Formula  Space group  Method  Remark  Heat of formation [eV per atom]
NbMo2SiC4  #156  SevenNet-l3i5 (machine-learned potential)  doubtful: it relaxed to a cell whose proportions differ from the given one's by over 8%  0.18
InGa2SbAs2  #8  DFT-r2SCAN  -  -0.35